First-principles data

Compound	Symmetry	Case	Theory	Remark	E_f [eV]
KScSe2	R-3m	neutral H interstitial, 28-atom cell, from the pure elements	DFT-HSE06	doubtful: it includes the strain energy of another functional's geometry	2.2
Zr2PdSi2	P4/mbm, No. 127	neutral antisite Pd on the Zr sublattice (Pd_Zr), vs. pure elements, 40 atoms/cell	DFT-PBEsol	-	1.6
MgInBi	F-43m	neutral In interstitial, 24-atom cell, from the pure elements	DFT-PBEsol	doubtful	0.8
Pd2AuSe3	P-3m1	neutral Pd interstitial, 36-atom cell, from the pure elements	optB88-vdW	doubtful: it includes the strain energy of another functional's geometry	0.0
Ga6Al2N5As3	P1, No. 1	neutral missing N atom (V_N) (site 1 of 5), vs. pure elements, 32 atoms/cell	DFT-HSE06	doubtful: it includes the strain energy of another functional's geometry	2.1
Sc3ZnGa2	P4/mmm, No. 123	neutral antisite Ga on the Zn sublattice (Ga_Zn), vs. pure elements, 24 atoms/cell	DFT-PBEsol	-	-0.5
Hf2TaSSe5	-	neutral antisite S on the Se sublattice (S_Se) (site 2 of 5) in a sheet, vs. pure elements, 27 atoms/cell	SevenNet-0 (machine-learned potential)	-	-0.4
Mn6B2Si	Immm	neutral Si vacancy (12-fold site), 36-atom cell, from the pure elements	DFT-r2SCAN	doubtful: the cells may be in different spin or electronic states, so their differences needn't come from the stated change	-0.6
MgHfTi2O7	C2, No. 5	neutral Ti self-interstitial (Ti_i), vs. pure elements, 33 atoms/cell	r²SCAN+rVV10	doubtful: it includes the strain energy of another functional's geometry	1.0
MgTiPd	P4/nmm, No. 129	neutral missing Ti atom (V_Ti), vs. pure elements, 54 atoms/cell	SevenNet-l3i5 (machine-learned potential)	doubtful: it relaxed to a cell whose proportions differ from the given one's by over 8%	1.9
La2PdNi4Sb3	P-4m2, No. 115	neutral antisite Ni on the Sb sublattice (Ni_Sb) (4-fold site), vs. pure elements, 30 atoms/cell	SevenNet-0 (machine-learned potential)	-	2.4
TaNbSi3C5	P3m1	neutral Ta interstitial, 40-atom cell, from the pure elements	OFR2	doubtful: it includes the strain energy of another functional's geometry	4.0